Calculated properties

| crystal | symmetry | theory | result |
|---|---|---|---|
| Cs2Li2US4 | C2/m | r2SCAN+rVV10 | other spins edge below the valence band top 1.52 eV; other spins edge above the conduction band bottom 0.83 eV |
| CoCrF<sub>6</sub>Tl | Cm | r2SCAN+U | net moment 0.0 μB/atom |